Simulation summary

* a-InGaZnO4 cooled at a rate of 270 × 10¹² K/s, O atom (bonded to 1 In, 1 Ga and 1 Zn; 3.12 Å from the defect) at an O vacancy holding one H (charge +1; as H on metal; the missing O was bonded to 2 In and 2 Zn; nearest metals Zn at 2.0 Å, Zn at 2.0 Å, In at 2.1 Å, Zn at 3.2 Å and Ga at 3.3 Å): LAK on r2SCAN geometries (remark: such values missed their lab check; a learned potential made the glass; includes a lasting rearrangement of the glass) electric quadrupole coupling constant C_Q of the O-17 nucleus 4.41 MHz